{"formula": "wurtzite MgS", "sg": "P63mc", "xc": "DFT (r2SCAN)", "density [g/cm³]": 2.07, "energy above competing phases [meV/atom]": 20, "cohesive energy [eV/atom]": 3.98, "observed": "MgS (Fm-3m): density 2.68 g/cm³ (pycnometry), cohesive energy 739 kJ/mol, or 3.83 eV per atom (heats of formation)"}
{"formula": "Pm2GeO5", "sg": "P21/c", "case": "temperature: 300", "xc": "Boltzmann equation in the hybrid HSE06", "mean lattice thermal conductivity in HSE06 at 300 K [W/(m K)]": 2.17, "lattice thermal conductivity in its worst direction at 300 K by the Boltzmann equation in HSE06 [W/(m K)]": 1.66, "ratio of the best direction's lattice thermal conductivity to the worst's at 300 K by the Boltzmann equation in HSE06": 1.52, "mean width of the phonons, as a share of their frequency, in HSE06 at 300 K [%]": 2.8, "share of the lattice thermal conductivity that is tunnelling between modes at 300 K by the Boltzmann equation in HSE06 [%]": 21.90}
{"formula": "BaCa2Zn4ON4", "sg": "R-3m", "case": "(01-18) surface", "xc": "DFT (r2SCAN)", "ionization potential [eV]": 2.89}
{"formula": "KLaSe2", "sg": "R-3m", "xc": "r2SCAN+rVV10", "shear modulus [GPa]": 23, "Young's modulus [GPa]": 56}
{"formula": "LiGe3As3", "sg": "R3m", "xc": "r2SCAN+rVV10, from the optical spectrum", "plasma energy of the free electrons [eV]": 3.67}
{"formula": "(110) hafnium(IV) oxide surface", "sg": "Pbcn", "xc": "DFT (r2SCAN)", "surface energy [J/m²]": 1.56}
{"formula": "gahnite (zinc aluminate)", "case": "(100) face", "xc": "DFT (r2SCAN)", "surface energy [J/m²]": 1.71}
{"formula": "dinickel boride", "sg": "I4/mcm", "xc": "r2SCAN, quasi-harmonic to first order", "mean linear thermal expansion at 300 K by r2SCAN [10⁻⁶/K]": 10.3, "mean linear thermal expansion from 300 to 1000 K by r2SCAN [10⁻⁶/K]": 11.8, "mean Grüneisen parameter at 300 K by r2SCAN": 2.02, "thermal pressure coefficient at 300 K by r2SCAN [MPa/K]": 8.20}
{"formula": "Bi2SnGa2", "sg": "I4/mmm", "xc": "r2SCAN+rVV10", "spin polarisation of the current, negative for the minority spin [%]": 0.00, "root-mean-square Fermi velocity [10⁵ m/s]": 11.56, "lowest plasma frequency of any direction [eV]": 7.07, "resistivity times mean free path [10⁻¹⁶ Ω m²]": 10.2, "resistivity times mean free path, along the best axis [10⁻¹⁶ Ω m²]": 9.5, "resistivity times mean free path, along the worst axis [10⁻¹⁶ Ω m²]": 12.2}
{"formula": "VCsN2", "sg": "Fd-3m", "xc": "DFT (r2SCAN)", "net moment [μB per atom]": 0.00}
{"formula": "RhTc8Ge", "sg": "Amm2", "xc": "DFT (r2SCAN)", "energy of formation [eV per atom]": -0.10}
{"formula": "PbBaCs2Cl6", "sg": "P21/c", "xc": "r2SCAN+rVV10", "volume [Å³ per atom]": 36.6}